DFT results

With r2SCAN+rVV10, we obtain for an isolated slab with 2 metal-atom layers built from bulk ferroelectric Pca21 HfO$_2$ in the (001) orientation ([001] polar axis, 1×2 in-plane cell, O²⁻ excess on the positive side and deficit on the negative side of 1 each per 52 Å² cell, sides defined by the as-cut polarization) (remark: not checked against measurements; the film left that phase as it relaxed, and what it became depends on the search) an excess stress per surface in the direction of the 5.01 Å cell edge (positive values tensile) of -0.55 N/m, an excess in-plane normal force per unit width per face perpendicular to the 5.01 Å cell edge (positive in tension) of 0.90 N/m and an unsigned excess shear stress τ per film face along the cell's 5.01 Å side of 0.01 N/m.